First-principles data

Task: estimate the HSE06 result for Ba4CuAuO4Cl2 (C2/m).
Answer: average bond length from Au to its 2 closest atoms 1.995 Å and average bond length from Cu to its 2 closest atoms 1.806 Å

Task: estimate the r2SCAN result for Sr$_{2}$AgAuAsPO$_{8}$ (Amm2).
Answer: average bond length from Au to its 2 closest atoms 2.139 Å